First-principles data

At the EAM (force field) level, AlZr$_{3}$ (Pm-3m) shows an enthalpy of mixing ΔH$_{mix}$ with respect to pure Fm-3m zirconium and Fm-3m aluminum of 35.99 meV per atom.